First-principles data

We ran r²SCAN+rVV10 on Nb4Ru5Pt [C2/m] and found that its ΔHf is -0.35 eV per atom.
We ran r²SCANh on C4H16Cl6N2Pt [Immm, orthorhombic] (under 2 GPa pressure) and found that its calculated VBM–CBM gap is 3.22 eV.
When Ti6Ga2C [P4/mmm] is calculated with PBEsol, the C33 is 200.4 GPa, the C44 is 86.50 GPa, the Poisson's ratio (Voigt–Reuss–Hill average) is 0.258, the longitudinal wave velocity of the polycrystalline aggregate is 6.753 km/s, the transverse elastic wave velocity in the polycrystal is 3.855 km/s and the Debye temperature from elastic constants is 520.2 K.
We ran r2SCAN on BiS [P-3m1, trigonal] ([1-100]–[0001] shear strain: +1.2%) (remark: doubtful) and found that its DOS within ~0.4 eV of EF is 0.137 states/eV per atom.